Within HSE06@PBE, K2CdF2I2 (P4/mmm) is found to have a computed smallest direct gap of 3.730 eV.

Within PBE+D3(BJ), Al2SeS (P-6m2) (under biaxial strain of -0.75% in the (0001) plane) is found to have a strain normal to the (0001) plane of 0.376 %.

Within PBE+rVV10L, PtNi5 (C2/m) is found to have a net moment of 0.60 μB/atom.

Within DFT-PBE, Pt4GeSi3 (Pm) (at the lattice parameters of Ni4GeSi3) is found to have a density of states within about 0.2 eV of the Fermi level of 0.200 states/eV per atom.

Sc2TiSiO7 (Cm) was studied in optB88-vdW (remark: doubtful: the k-points may have missed a band edge, or a crossing of bands), where its hole mass (harmonic mean over directions) equals 4.463 m_e.

Within PET-OMat-S (machine-learned potential), CoTiNiAl (Pmmm) is found to have a shear modulus (Hill average) of 58.44 GPa, a Young's modulus (Hill average) of 155.7 GPa, a Poisson's ratio (Hill average) of 0.332, a longitudinal speed of sound in a polycrystal of 6.065 km/s, a transverse speed of sound in a polycrystal of 3.040 km/s and an elastic Debye temperature of 435.9 K.

Within DFT-PBEsol, TbAs (Fm-3m) is found to have a net moment of 2.99 μB/atom.

hexagonal close-packed Zr was studied in PET-OMAD-S (machine-learned potential) (remark: without LO-TO splitting), where its top optical phonon equals 161 cm-1.

Ge5Si3 (R3m) was studied in DFT (LDA), where its mean electron mass equals 0.27 m_e.

Al4B4N7P (Pm) was studied in optB86b-vdW, where its computed smallest direct gap equals 0.993 eV.

Within DFT-PBE, Au3Zn3As2 (Pmm2) is found to have a density of states within about 0.2 eV of the Fermi level of 0.326 states/eV per atom.

In4AlPSb4 (P4mm) was studied in DFT-r2SCAN, where its density of states within about 0.2 eV of the Fermi level equals 0.398 states/eV per atom.

Within DFT (LDA), Ge2SSe (P4/mmm) is found to have a shear modulus (Hill average) of 53.12 GPa, a Young's modulus (Hill average) of 128.3 GPa, an elastic constant C11 of 141.0 GPa, an elastic constant C12 of 70.68 GPa, an elastic constant C13 of 7.82 GPa and an elastic constant C33 of 205.0 GPa.

ScNiSb (F-43m) (at the lattice parameters of LuNiSb) was studied in WC, where its net moment equals 0.00 μB/atom.

Ta2MnFe (P4/mmm) was studied in MACE-MPA-0 (machine-learned potential), where its shear modulus (Hill average) equals 99.82 GPa, its Young's modulus (Hill average) equals 263.3 GPa, its elastic constant C11 equals 386.0 GPa, its elastic constant C12 equals 164.2 GPa, its elastic constant C13 equals 169.6 GPa and its elastic constant C33 equals 400.4 GPa.

2H-WSSe (shear strain of +1.8% between the [0001] and [11-20] directions) was studied in PBE+D3(BJ), where its lowest optical phonon at the zone centre (negative if imaginary) equals 27.11 cm⁻¹, its mean electronic relative permittivity equals 12.46 and its long-wavelength refractive index (mean over directions) equals 3.530.